At the RPBE level, TaSiC2 (P63mc) shows a density of states within about 0.4 eV of the Fermi level of 0.350 states/eV per atom.

According to revPBE, FeMn2Te3 (R-3c) (under 8 GPa) has a density of states within about 0.4 eV of the Fermi level of 0.971 states/eV per atom, a spin polarisation near the Fermi level of -21.70 % and a largest spin moment on one atom of 1.504 μB.